Simulation summary

When the F–Nb complex (F_{O}–Nb_{Hf}) in monoclinic HfO₂ (charge -1, spin 1/2, on the O site with 3 Hf at a mean 2.08 Å, about C1 symmetry, nucleus: Hf with 7 O at 2.05 to 2.26 Å, 5.69 Å from the atom with the most spin) is calculated with DFT-HSE06 (remark: hardly checked against measurements for such a metal; this charge is never the stable one; the isotropic part lacks core polarization), the isotropic hyperfine coupling constant of ¹⁷⁷Hf is -6.29 MHz and the dipolar ¹⁷⁷Hf hyperfine coupling constant T (A∥ = a_iso + 2T) is 0.19 MHz.